DFT results

triclinic Hg2CrO5 [P-1, No. 2] | r²SCAN+U+rVV10, harmonic | lowest optical phonon at Γ (negative if imaginary) by r2SCAN+U: 43 cm⁻¹ | highest phonon at Γ without the LO shift by r2SCAN+U: 937 cm⁻¹ | lowest phonon among the waves that double the cell (negative if imaginary) by r2SCAN+U: 12 cm⁻¹ | most imaginary phonon (negative, or 0 if there is none) by r2SCAN+U: 0 cm⁻¹ | top of the phonon spectrum by r2SCAN+U: 974 cm⁻¹ | mean phonon frequency by r2SCAN+U: 337 cm⁻¹